Task: estimate the optB88-vdW result for Au(Si) (site 2 of 3) in orthorhombic Nb5Si3 (space group Fmmm) (substituted fraction x = 1/12).
Answer: density of states within about 0.4 eV of the Fermi energy 0.415 states/eV per atom

Task: estimate the HSE12s result for trigonal In3Co2Zr3 (space group P31m).
Answer: density of states within about 0.4 eV of the Fermi energy 0.269 states/eV per atom

Task: estimate the PBEsol result for MnFe2Pt4Ni4 (space group Immm).
Answer: magnetization M 1.11 μB per atom

Q: What does r²SCAN give for neutral Pt(i) in monoclinic Pt6Ir2GeSi7 (space group Pm) (32-atom supercell, elemental reference states)?
A: The defect formation energy is 1.99 eV.

Task: estimate the r2SCAN+D3(BJ) result for cubic Zn2ZrMg(110) (space group Fm-3m) (t_film = 20.7 Å).
Answer: vacuum work function 4.38 eV

Task: estimate the LDA result for I substituting for Te (site 3 of 6) in WMoSTe3 (space group Pm) (1 in 12).
Answer: density of states within about 0.4 eV of the Fermi energy 0.358 states/eV per atom

Task: estimate the PBEsol result for neutral Ag(Si) in trigonal La2Ag2SiSn (space group P3m1) (24 atoms per supercell) (remark: doubtful: the cells may differ in a second way, such as a distortion that only some of them made, so their differences needn't come from the stated change).
Answer: density of states within about 0.4 eV of the Fermi energy 0.534 states/eV per atom

Q: What does r²SCAN give for Fe4Co3PtNi2 (space group Amm2)?
A: The magnetization M is 1.83 μB per atom.